First-principles data

Crystal & Space group & Case & Functional & Result & observed \\
\hline
zinc telluride (ZnTe) & P6$_3$mc, #186 & (0001) biaxial strain, ε$_∥$ = +2%, ε$_⊥$ = 0 & HSE06@PBE & computed direct gap E$_g$,dir 1.931 eV & unstrained ZnTe (F-43m): band gap = 2.26 eV (298 K) \\
LuCuSn & P6$_3$mc, #186 & (10$\bar{1}$0) plane strained biaxially by +0.8% & r2SCAN & mean atomic volume 20.7 Å³/atom & - \\